DFT results

reaction of adsorbed HCOOH with adsorbed F to give adsorbed HCOO and adsorbed HF on Ru(0001) pre-covered with 11.8 F atoms per nm², cell cross-section 1.02 nm^2 by r²SCAN+rVV10//rev-vdW-DF2 (remark: the same calculation in rev-vdW-DF2 missed its lab check on clean surfaces' barriers; only an estimate, as no saddle converged) → activation barrier from the separately adsorbed reactants 0.78 eV
Ga(OH)₂(H₂O)-PH₂ + H₂O₂ reaction in water (Ga–P bond oxidation, cluster model of GaP), extra explicit H2O: 2, etchant: 1 mol/L, reaction type: multistep oxidation by ωB97M-V/C-PCM//B3LYP-D4 (remark: this method missed its lab check; probably too high, as this functional overestimates saddles with a long O-O bond; includes the metal's uptake of water; the metal may hold too few waters) → Gibbs energy of the third transition state relative to the separated reactants (P-O forms, Ga-P breaks, O-O breaks and H transfer, 25 °C) 76.8 kJ/mol
Ge-I, Si_Ge–P_Ge, at the measured lattice, charge +1, C3v symmetry, local vibrational mode: the 3rd highest of 3, 2-fold degenerate by DFT (r2SCAN) → isotope shift of the harmonic wavenumber (³⁰Si in place of ²⁸Si at the defect's Si) -0.8 cm-1
amorphous InGaZnO4 (cooled at 270 K/ps), O atom (neighbours Zn at 1.89 Å (which has 4 O), Zn at 1.94 Å (4 O), Zn at 2.08 Å (5 O), In at 2.11 Å (6 O)), defect-free, quenched sample 7, 1 eV broadening, energy scale calibrated to ZnO's measured peak by r²SCAN with half a core hole (remark: not checked against measurements; a learned potential made the glass) → peak cross-section of the O K-edge absorption (1st of 4 peaks) 0.85 Mb, peak cross-section of the O K-edge absorption (2nd of 4 peaks) 0.86 Mb, peak cross-section of the O K-edge absorption (3rd of 4 peaks) 1.12 Mb, peak cross-section of the O K-edge absorption (4th of 4 peaks) 0.58 Mb
amorphous In-Ga-Zn oxide (In:Ga:Zn = 1:1:4), O atom (bonded to 1 Ga and 3 Zn; 2.96 Å from the defect) at an O vacancy holding one H (charge +1; as H on metal; the missing O was bonded to 2 Ga and 2 Zn; nearest metals Ga at 1.8 Å, Ga at 1.9 Å, Zn at 2.5 Å, Zn at 2.7 Å and Zn at 3.3 Å) by HSE06 on r²SCAN geometries (remark: such values missed their lab check; a learned potential made the glass; includes a lasting rearrangement of the glass) → quadrupole coupling C_Q of ¹⁷O -3.06 MHz
hydroxylated (101) face of α-cristobalite SiO₂ with 4.9 OH nm⁻² present as single silanols, band of the Si-O stretch of OH bonded to Si (mixed with the bend of OH bonded to Si; motion of the slab's own bonds; 5 modes per cell) at the reacting site before the step O-H* + SiH2I2 → O-SiH2I* + HI, supercell cross-section 1.6 nm² by r²SCAN+rVV10 → mean length of the stretching bonds 1.630 Å, Cartesian force constant between the bond's two atoms (along the bond) 26.4 eV/Å², share of the named motion in the band 51 %
clean (10-10) surface of AlN, F atom (bonded to C; F-C 1.33 Å) of intact adsorbed octafluorocyclobutane, at a coverage of 1.08/nm² by r²SCAN+rVV10 → height above the adsorbate-free surface's top heavy atom 2.3 Å
amorphous multicomponent oxide with In, Ga and Zn cations in a mole ratio of 3:2:1, In atom (bonded to 6 O at 2.12 to 2.23 Å), quenched, defect-free, sample ID 5 by DFT (r2SCAN) (remark: such values missed their lab check, which had only other elements; a learned potential made the glass) → quadrupole coupling C_Q of ¹¹⁵In 129 MHz, field-gradient asymmetry η 0.51
CoSi₂ [Fm-3m], cleavage through a sheet of Re on Co sites in the (111) plane, fluorite-type structure, 2.05 Re per nm² (1 per 4 primitive surface cells), charge-neutral cell, cleaved between atomic planes 1.53 Å apart, Si-terminated on both sides by PBEsol on rescaled r²SCAN geometries (remark: not checked against measurements) → change in the relaxed work of separation per Re atom (its segregation energy from the crystal to the new surface, negative if it embrittles) -0.57 eV, relative change in the relaxed work of separation (from the pure crystal's) -5.5 %, relaxed work of separation (both faces together) 3.23 J/m²
amorphous multicomponent oxide with In, Ga and Zn cations in a mole ratio of 10:1:1, O atom (bonded to 4 In; 3.42 Å from the defect) at an O vacancy with one H 2.6 Å away (charge -1; as H on metal; the missing O was bonded to 3 In; the metals nearest to the vacant site are In at 1.9 Å, In at 2.2 Å, In at 2.3 Å, In at 2.9 Å and Zn at 3.2 Å) by HSE06 on r²SCAN geometries (remark: such values missed their lab check; a learned potential made the glass; it may ionize in a larger cell; metals trap two of the electrons, and in HSE06 such forms are almost never as stable as charge +1) → quadrupole coupling C_Q of ¹⁷O 2.83 MHz
VSi₂ [P6₂22], C40, tension ∥ [10-10], all other σij = 0 by RPBE (remark: the same calculation in r2SCAN missed its lab check) → ideal tensile strength (first peak of the true stress) 23.5 GPa
MgZn3Se4 [P-43m], Fe on Zn's site, an ordered alloy by hybrid DFT (HSE06) (remark: this method missed its lab check on levels) → zero phonon line (electron capture at charge +1) 2.21 eV, relaxation energy (electron capture at charge +1) 0.30 eV, mean phonon energy (electron capture at charge +1) 28 meV, lower bound on the Huang Rhys factor (electron capture at charge +1) 10.9, classical barrier to nonradiative capture (electron capture at charge +1) 3.02 eV, emission peak if radiative (electron capture at charge +1) 1.91 eV